{"formula": "MoNiAs", "sg": "P-62m", "case": "(10-10) surface, 10.3 Å film", "xc": "r2SCAN+rVV10", "work function [eV]": 4.29}
{"formula": "aluminium (Al)", "case": "(001)-oriented surface, 8.0 Å film", "xc": "rSCAN", "work function [eV]": 4.45, "measured": "work function 4.41 eV (fcc, (001) face)"}
{"formula": "Y3Ag2Al(10-10) surface", "sg": "P-3m1, No. 164", "case": "8.7 Å film", "xc": "TM", "work function [eV]": 3.08}
{"formula": "SrLa5In4(110) surface", "sg": "P4/mmm, No. 123", "case": "8.3 Å film", "xc": "PBEsol", "work function [eV]": 3.10}
{"formula": "MgRuCoSi(110) surface", "sg": "F-43m, No. 216", "case": "12.3 Å film", "xc": "r2SCAN", "work function [eV]": 4.24}
{"formula": "CoPtSe4", "sg": "P2/m, No. 10", "case": "two-dimensional structure, 1 layer", "xc": "HSE06", "work function [eV]": 6.06}
{"formula": "AgCu(101) surface", "sg": "P4/nmm, No. 129", "case": "8.3 Å film", "xc": "r2SCAN", "work function [eV]": 4.29}
{"formula": "CuIn2AsS2", "sg": "I-4m2", "case": "(100) surface, 10.2 Å film", "xc": "r2SCAN", "work function [eV]": 4.46}